First-principles data

- trigonal HgAs2O6 (11-20) surface (P-31m), 9.9 Å thick film: PBEsol ionisation energy 7.04 eV
- trigonal ordered In0.5Ga0.5P (11-20) surface (P3m1), 6.1 Å thick film: HSE06@PBE calculated energy band gap 1.76 eV; vs expt.: bulk In0.5Ga0.5P (phase not stated): band gap = 1.8 eV